PtSTe [Cm], P substituting for Te (site 2 of 3), 1 in 12 by PBE => density of states within about 0.4 eV of the Fermi energy 0.262 states/eV per atom